Computed values

We ran r²SCAN on an In atom (bonded to 4 O; to 5 O without the defect; 2.48 Å from the defect) at an O vacancy holding two H (charge 0; as one H on metal and a hydroxyl; the missing O was bonded to 2 In and 1 Ga; nearest metals Ga at 1.9 Å, In at 2.3 Å, In at 2.5 Å, Zn at 3.2 Å and Zn at 3.8 Å) in a-In–Ga–Zn–O with cation ratio In:Ga:Zn = 5:1:6 (remark: such values missed their lab check, which had only other elements; a learned potential made the glass; it may ionize in a larger cell) and found that its quadrupole coupling C_Q of ¹¹⁵In is -361 MHz and its field-gradient asymmetry η is 0.67.
When Re on Ti's site in tetragonal PbTiO3 (space group P4mm) is calculated with r²SCAN, the Bader charge of the Re atom (defect charge +3) is 3.08 e, the Bader charge of the Re atom (defect charge +2) is 2.84 e, the Bader charge of the Re atom (defect charge +1) is 2.58 e and the Bader charge of the Re atom (defect charge 0) is 2.31 e.
We ran ωB97M-V/SMD//B3LYP-D4 on Si-O bond breaking by HF₂⁻(aq) in SiO₂ modeled as a SiF₃-OSiH₃ cluster (microsolvated by 4 extra waters, 1 mol/L etchant, associative route) (remark: this method missed its lab check) and found that its Gibbs energy barrier at 25 °C (largest rise from the reactants or any minimum reached first, even off the path) is 25.8 kJ/mol and its log10 of the Eyring rate per bond in s⁻¹ (25 °C, 1 mol/L of etchant) is 8.3.
We ran ωB97M-V/SMD//B3LYP-D4 with 12 explicit outer waters on aqueous [Au(C3H2O4)2]⁻ (square planar, singlet, ligand bound by 4 carboxyl O; ligand, in any protonation state: malonate) and found that its total intrinsic atomic orbital charge on the outer waters is -0.37 e.
We ran HSE on the Nb-vacancy pair (NbZr–VO) in monoclinic ZrO₂ (space group No. 14) (charge 0, spin 1/2, on the O site with 4 Zr at a mean 2.21 Å, about C1 symmetry, nucleus: Zr with 7 O at 2.05 to 2.27 Å, 3.57 Å from the atom with the most spin) (remark: hardly checked against measurements for such a metal; the isotropic part lacks core polarization) and found that its axial ⁹¹Zr hyperfine coupling b (A∥ = a + 2b) is -0.41 MHz.
We ran RPBE on a regular Si-O bond near the interface of amorphous La2O3 on amorphous SiO2 (2.7 Å into the amorphous SiO2 from interface 1, total charge 0, reaction: among the atoms of Si-O + HF, a step that breaks La-F, La-O, La-O, La-O, La-F, O-Si and O-H and forms La-O, La-O, La-O, La-O, La-H, O-H and Si-F) (remark: one path at one site in one model; a more direct path may be much lower; may include a change elsewhere in the stack; the top is that of the reactants' approach, before the bond breaks; not checked against measurements) and found that its forward barrier is 0.89 eV and its reverse barrier is 0.51 eV.
When the Ga-Hf pair (GaAl–HfAl) in AlN (charge 0, spin 1/2, about C1 symmetry, nucleus: Hf with 5 N at 2.02 to 2.94 Å, part of the defect and with the most spin) is calculated with DD-PBE0 on HSE06 geometries, the net spin on the atom (in its Voronoi cell) is 0.322 electrons.
We ran r²SCAN+rVV10 on polar orthorhombic (Pca21) ZrO₂ with Sr on 6.25% of the cation sites and Ta on 12.5% of the cation sites (zero stress, one Zr₂₆Ta₄Sr₂O₆₄ SQS supercell, coherent switching, oxygen moving across the cation planes, Pbcm pathway) and found that its volume per cation site (at the transition state) is 33.45 Å³ and its calculated band gap (at the transition state) is 3.65 eV.